formula & case & functional & remark & result \\
\hline
free pair of neutral neon and lutetium atoms & lowest electronic state found, head-on collision, vs. center-of-mass energy & scalar-relativistic CCSD(T) & not checked against measurements; less sure, as one determinant describes the pair poorly & r_min at 100 eV 0.934 angstrom \\
an isolated pair of neutral Cl and V atoms & lowest electronic state found, head-on collision, by centre-of-mass energy & scalar-relativistic MP2 & not checked against measurements & r_min at 10 eV 1.399 angstrom; r_min at 30 eV 1.188 angstrom; r_min at 100 eV 0.916 angstrom; r_min at 300 eV 0.702 angstrom; r_min at 3000 eV 0.3078 angstrom \\